{"compound": "clean TiN(100) surface", "system": "reaction [C6H6N]* + MoOCl4 → Cl* + [C6H6N]MoOCl3 at a full inhibitor layer of aniline (bound by aniline → C6H6N* + ½ H2; 4.5 per nm²), cell footprint 1.78 nm²", "method": "r2SCAN+rVV10", "remark": "not checked against measurements; other bonds change too; the top may be a constrained point on the way into the layer", "transition-state energy referenced to the reactants at infinite separation [eV]": -0.48}
{"compound": "hydroxylated wurtzite ZnO(0001), with 5.6 bridging OH per nm²", "system": "reaction [C6H6N]* + HfCl4 → Cl* + [C6H6N]HfCl3 at a full inhibitor layer of aniline (bound by aniline + OH* → C6H6N* + H2O; 4.9 per nm²), less one molecule per cell,, 1.44 nm² cell", "method": "HSE06-D3(BJ)//r2SCAN+rVV10", "remark": "not checked against measurements; from a constrained structure, not a true saddle; the constraint may raise the top; the polar slab has an unscreened field", "transition-state energy referenced to the reactants at infinite separation [eV]": 0.42, "E_TS − E_IS, with the adsorbed state as initial state (IS) [eV]": 1.13}
{"compound": "SiOCH, modeled as methylated amorphous SiO2 with 2.8 Si-CH3 and 1.4 OH per nm²", "system": "reaction O-H* + TiI4 → O-TiI3* + HI at a full inhibitor layer of (dimethylamino)trimethylsilane (bound by SiMe3(NMe2) + H* → SiC3H9* + C2H7N; 0.7 per nm²), cell footprint 1.45 nm²", "method": "optB88-vdW//r2SCAN+rVV10", "remark": "not checked against measurements; one patch of a glass that a learned potential made; the slab may have a lower form", "transition-state energy referenced to the reactants at infinite separation [eV]": 0.27, "E_TS − E_IS, with the adsorbed state as initial state (IS) [eV]": 1.09, "shift of the transition-state energy by the inhibitor, inhibited less uninhibited surface, each at its best site [eV]": 0.54, "ΔE_r for forming the adsorbed products from the non-interacting reactants [eV]": -0.28, "reaction energy including product desorption, relative to the separated reactants [eV]": 0.21}
{"compound": "disordered RuO2/Ru(0001) with 3.8 OH nm⁻², a stand-in for ruthenium's native oxide", "system": "reaction Hf(NEtMe)4 → C12H31HfN4* + H* (by C-H scission; Hf(NEtMe)4 = tetrakis(ethylmethylamido)hafnium), cell footprint 1.57 nm²", "method": "r2SCAN+rVV10", "remark": "this method missed its lab check on barriers; a structure isn't fully relaxed; one patch of a glass that a learned potential made", "transition-state energy referenced to the reactants at infinite separation [eV]": -2.88}
{"compound": "bare amorphous HfO2", "system": "reaction Ru(tmm)(CO)3 → RuC7H6O3* (in which its C bonds to the surface's O; Ru(tmm)(CO)3 = tricarbonyl(trimethylenemethane)ruthenium), 1.19 nm² cell", "method": "rev-vdW-DF2//r2SCAN+rVV10", "remark": "r2SCAN+rVV10 missed its lab check on barriers; one patch of a glass that a learned potential made", "transition-state energy referenced to the reactants at infinite separation [eV]": -0.61}
{"compound": "Cu(111) (clean surface)", "system": "reaction [C4H3S]* + Ru(tmm)(CO)3 → [C4H3S]Ru(tmm)(CO)2* + CO (Ru(tmm)(CO)3 = tricarbonyl(trimethylenemethane)ruthenium) at a full inhibitor layer of thiophene (bound by thiophene → C4H3S* + ½ H2; 4.7 per nm²), less one molecule per cell,, cell footprint 1.48 nm²", "method": "optB88-vdW//r2SCAN+rVV10", "remark": "not checked against measurements; an unconfirmed saddle", "transition-state energy referenced to the reactants at infinite separation [eV]": 1.18, "E_TS − E_IS, with the adsorbed state as initial state (IS) [eV]": 2.06}
{"compound": "bare W(110)", "system": "reaction [C2H3O2]* + Hf(MeCp)2Me2 → Me* + [C2H3O2]Hf(MeCp)2Me* (Hf(MeCp)2Me2 = dimethylbis(methylcyclopentadienyl)hafnium) at a full inhibitor layer of acetic acid (bound by AcOH → C2H3O2* + ½ H2; 7.4 per nm²), less one molecule per cell,, 1.48 nm² cell", "method": "r2SCAN+rVV10", "remark": "not checked against measurements; from a constrained structure, not a true saddle", "transition-state energy referenced to the reactants at infinite separation [eV]": 3.78}
{"compound": "Mo(110) (clean surface)", "system": "reaction MoO2Cl2 → MoO2Cl2* (between the inhibitors) at a full inhibitor layer of 1-octanethiol (bound by OctSH → C8H17S* + ½ H2; 5.9 per nm²), less one molecule per cell,, cell footprint 1.54 nm²", "method": "r2SCAN+rVV10", "remark": "not checked against measurements; the reference layer relaxed to a lower form; the top may be a constrained point on the way into the layer", "transition-state energy referenced to the reactants at infinite separation [eV]": -0.44, "E_TS − E_IS, with the adsorbed state as initial state (IS) [eV]": 0.37}
{"compound": "bare TaN(100), cubic phase, distorted", "system": "reaction MoCl5 → MoCl4* + Cl* at a full inhibitor layer of butylphosphonic acid (bound by BuPO3H2 → PC4H10O3* + ½ H2; 5.2 per nm²), cell footprint 1.54 nm²", "method": "rev-vdW-DF2//r2SCAN+rVV10", "remark": "not checked against measurements; a structure isn't fully relaxed; from a constrained structure, not a true saddle; the ideal slab's distortion is peculiar to this cell", "transition-state energy referenced to the reactants at infinite separation [eV]": 4.25, "shift of the transition-state energy by the inhibitor, inhibited less uninhibited surface, each at its best site [eV]": 10.84}
{"compound": "wurtzite CoO(0001) with 5.7 bridging OH per nm² (a model of native cobalt oxide)", "system": "reaction O-H* + Mo(cht)(CO)3 → O-Mo(CO)3(cht·H)* (Mo(cht)(CO)3 = tricarbonyl(cycloheptatriene)molybdenum), cell footprint 1.40 nm²", "method": "rev-vdW-DF2//r2SCAN+rVV10", "remark": "r2SCAN+rVV10 missed its lab check on barriers; this method nearly closes the oxide's gap", "transition-state energy referenced to the reactants at infinite separation [eV]": 0.16}
{"compound": "non-crystalline Si3N4 with 4.3 surface NH2 and 4.3 surface NH per square nanometer", "system": "reaction N-H* + Ru(EtCp)2 → N-Ru(EtCp)* + EtCpH (Ru(EtCp)2 = bis(ethylcyclopentadienyl)ruthenium) at a full inhibitor layer of 1,2-ethanedithiol (bound by ethanedithiol + NH2* → C2H5S2* + NH3; 3.4 per nm²), less one molecule per cell,, cell footprint 1.16 nm²", "method": "r2SCAN+rVV10", "remark": "not checked against measurements; a lower path may exist; an unconfirmed saddle; its edge-sharing tetrahedra may be unusually reactive; one patch of a glass that a learned potential made; the reference layer relaxed to a lower form; the slab has a lower form", "transition-state energy referenced to the reactants at infinite separation [eV]": 2.10, "E_TS − E_IS, with the adsorbed state as initial state (IS) [eV]": 2.93, "shift of the transition-state energy by the inhibitor, inhibited less uninhibited surface, each at its best site [eV]": 0.49}
{"compound": "Ru(0001) (clean surface)", "system": "reaction Ni(dmap)2 → Ni(dmap)* + dmap* (Ni(dmap)2 = bis(1-dimethylamino-2-propoxo)nickel), cell footprint 1.57 nm²", "method": "RPBE//r2SCAN+rVV10", "remark": "r2SCAN+rVV10 missed its lab check on barriers; the saddle may be that of another motion", "transition-state energy referenced to the reactants at infinite separation [eV]": -0.07}